intermetallic TiTaPd6 (P4/mmm, #123); r²SCAN; mean net atomic charge of Ti from Bader analysis 1.51 e; mean net atomic charge of Ta from Bader analysis 1.58 e; mean net atomic charge of Pd from Bader analysis -0.51 e
K2NaO3N (I4cm, #108); r²SCAN; E_hull 55 meV atom⁻¹; E_coh 3.38 eV/atom; density 2.23 g cm⁻³
intermetallic Mg3Ni2Al (Fd-3m, #227); r²SCAN; Ni NQCC (absolute value) 9.90 MHz; maximum nickel nuclear quadrupole resonance (NQR) frequency 4.95 MHz; V_zz(Al) -2.37 ×10²¹ V/m²; Al-site field-gradient asymmetry parameter 0.00; Al NQCC (absolute value) 8.41 MHz; maximum aluminum nuclear quadrupole resonance (NQR) frequency 2.52 MHz
NaPbF5 (sodium lead fluoride) (C2/c, #15); r2SCAN shifted to the HSE06 gap; direct absorption onset at α = 1 μm⁻¹ 5.40 eV; calculated blueshift of the absorption onset from the bandgap 0.51 eV; direct absorption onset at α = 10 μm⁻¹ 5.80 eV; coefficient of direct absorption for 589 nm light 0.00 per μm; ideal solar cell efficiency for a 0.5 μm thick absorber with direct absorption only 0.0 %